First-principles data

INaO6Sr2 in P2_1/c, monoclinic, (111) surface plane
functional: band alignment in G0W0 (on r²SCAN's bands)
remark: a learned potential puts a cut that couldn't be used 0.13 J/m² lower
ionisation energy by G0W0 at the most stable face: 8.29 eV
electron affinity by G0W0 at the most stable face: 2.51 eV

Mn3Cr(PO4)4 in Pm
functional: r²SCAN+U
net moment: 0.04 μB per atom